{"compound": "Ta2NbVN4", "space_group": "No. 25", "system": "carbon dopant on a nitrogen site (next to 1 Nb, 3 Ta and 2 V), 1 in 16", "method": "DFT (PBEsol)", "DOS near EF (about ±0.4 eV) [states/eV per atom]": 0.265}
{"compound": "ScPt2Si (110)", "space_group": "No. 63", "system": "10.3 Å film", "method": "r2SCAN meta-GGA", "surface energy γ [J m-2]": 1.99}
{"compound": "Sc3In5", "space_group": "No. 65", "system": "neutral scandium antisite on the indium site (site 3 of 3), 32-atom cell", "method": "r2SCAN meta-GGA", "average outward breathing displacement of the defect's nearest neighbours [Å]": -0.019, "greatest distance moved by any host atom [Å]": 0.090}
{"compound": "Ta8Mo", "space_group": "No. 139", "system": "neutral nitrogen in an interstitial position, 27-atom cell, from the pure elements", "method": "r2SCAN+SOC", "remark": "doubtful: it includes the strain energy of another functional's geometry", "E_form [eV]": -2.89}
{"compound": "ordered CdS0.6Se0.4 (010)", "space_group": "No. 44", "system": "10.5 Å film", "method": "r2SCAN meta-GGA", "E_vac − E_CBM [eV]": 4.25}
{"compound": "FeSbSe", "space_group": "No. 14", "method": "rev-vdW-DF2", "computed lowest direct bandgap [eV]": 0.587}
{"compound": "Tl3Cu3Ta2S8", "space_group": "No. 1", "system": "arsenic dopant on a sulfur site (site 1 of 4), 1 in 16", "method": "HSE06 hybrid DFT", "substitution energy [eV]": 2.21}
{"compound": "W2Ru5Co", "space_group": "No. 38", "system": "neutral vacancy on the cobalt sublattice, 32-atom cell", "method": "r2SCAN meta-GGA", "average outward breathing displacement of the defect's nearest neighbours [Å]": 0.002, "greatest distance moved by any host atom [Å]": 0.052}
{"compound": "ordered BaZnGe0.5Sn0.5", "space_group": "No. 187", "system": "bismuth dopant on a tin site, 1 in 4", "method": "HSE06 hybrid DFT", "DOS near EF (about ±0.4 eV) [states/eV per atom]": 0.332}
{"compound": "NiCuSn2", "space_group": "No. 51", "method": "BLYP", "DOS near EF (about ±0.4 eV) [states/eV per atom]": 0.486}
{"compound": "ScCuB", "space_group": "No. 63", "method": "PET-MAD-S 1.6 (machine-learned potential)", "K0 [GPa]": 122}
{"compound": "Au4Cu5Zn", "system": "(100) slab, about 13 Å thick (on the ordered crystal's own axes)", "method": "DFT (PBEsol)", "remark": "doubtful", "DOS near EF (about ±0.2 eV) [states/eV per atom]": 0.300}
{"compound": "Ti4Ni2Al5", "space_group": "No. 10", "method": "r2SCAN meta-GGA", "DOS near EF (about ±0.4 eV) [states/eV per atom]": 0.616, "Hill-averaged shear modulus GH [GPa]": 77.81, "modulus of elasticity (Hill average) [GPa]": 193.5, "Poisson's ratio (Hill)": 0.243, "aggregate compressional wave velocity VP [km s⁻¹]": 7.246, "transverse acoustic velocity vT in polycrystalline form [km s⁻¹]": 4.221}
{"compound": "Fe2Pt2Pd5", "space_group": "C2/m", "system": "(010) surface, 5.7 Å film", "method": "HISS", "computed bandgap [eV]": 0.00}
{"compound": "Ti3Cr2C2N3", "space_group": "R-3m", "system": "neutral Cr vacancy, 40-atom cell, from the pure elements", "method": "r2SCAN+rVV10", "remark": "doubtful: it includes the strain energy of another functional's geometry", "E_form [eV]": 3.66}
{"compound": "PtSn2", "space_group": "No. 14", "method": "r2SCAN+SOC", "DOS near EF (about ±0.4 eV) [states/eV per atom]": 0.412}